First-principles data

When a (101̄0) slab of Sr-Ca-Ag compound Sr₂CaAg₆ (film thickness ca. 7 Å, Miller–Bravais indices {11-20} in the hexagonal parent, Cu substitution at the outermost Ag positions) is calculated with LDA (remark: doubtful), the density of states N(E) averaged over approximately EF ± 0.2 eV is 0.346 states/eV per atom.
When Ca2Pd3Sb2 (space group C2/m) is calculated with r2SCAN+SOC (remark: doubtful: it includes the strain energy of another functional's geometry), the E_f is -0.8 eV per atom.
When a Cr_In (q = 0) center in a sheet of indium chromium sulfide (InCrS₃) (cell size N_atoms = 20) is calculated with WC, the total magnetization of the cell is 15 μB and the highest spin magnetic moment among all atomic sites is 2.823 μB.
When Hg₃Cd₂STe₄ (space group Cm) is calculated with r2SCAN, the lattice parameter a is 7.885 Å, the b lattice parameter is 4.552 Å and the unit cell dimension c is 18.74 Å.
We ran AM05 on the (010) surface of ScBiS2 (space group C2/c) (9.1 Å film) and found that its density of states N(E) averaged over approximately EF ± 0.4 eV is 0.239 states/eV per atom.
When a Ni_V center in zirconium titanium vanadium nitride (Zr₂TiVN₄) (space group R3m) (substitution level 1/4) is calculated with SG4 (remark: doubtful: the cells may differ in a second way, such as a distortion that only some of them made, so their differences needn't come from the stated change), the density of states N(E) averaged over approximately EF ± 0.4 eV is 0.440 states/eV per atom.
When undoped As2S5 (amorphous) is measured, the optical gap is 2.2 eV (optical absorption edge). When a Se_S center (site 2 of 3) in As₂S₅ (arsenic pentasulfide) (space group C2/c) (with 5% selenium) is calculated with GW (G₀W₀@r2SCAN), the calculated max. energy gap near EF is 2.311 eV and the calculated E_gap (HOMO-LUMO) is 2.311 eV.
When the La-Ru-Au compound La₄RuAu (space group C2/c) is calculated with PET-OMAD-S (machine-learned potential), the G_Hill is 9.98 GPa, the Young's modulus (Voigt–Reuss–Hill average) is 27.66 GPa, the ν (Hill average) is 0.385, the longitudinal wave speed cL in a polycrystal is 2.523 km/s, the shear sound speed (polycrystalline) is 1.090 km/s and the Debye temperature derived from elastic moduli is 120.6 K.